First-principles data

Q: What does r2SCAN give for monoclinic CaAu6In5 in C2/m, No. 12?
A: The N(E_F) is 0.38 per eV per atom.

Q: What does r²SCAN+rVV10 give for orthorhombic LaMg2Bi3 in Pmc21, No. 26?
A: The shortest Mg–Bi bond length is 2.84 angstrom and the shortest La–Bi bond length is 3.31 angstrom.

Q: What does r2SCAN give for tetragonal La2IrPdC in P4/mmm, No. 123?
A: The La 5d projected DOS at the Fermi level (states/eV per La atom) is 0.47, the La 4f projected DOS at the Fermi level (states/eV per La atom) is 0.050, the Ir 5d projected DOS at the Fermi level (states/eV per Ir atom) is 0.29, the Pd 4d projected DOS at the Fermi level (states/eV per Pd atom) is 0.15 and the C 2p projected DOS at the Fermi level (states/eV per C atom) is 0.16.

Q: What does r²SCAN+rVV10 give for C32H26N2O2S4 in P-1?
A: The elastic constant C45 is -1.2 GPa, the elastic constant C46 is -1.4 GPa and the elastic constant C56 is 0.1 GPa.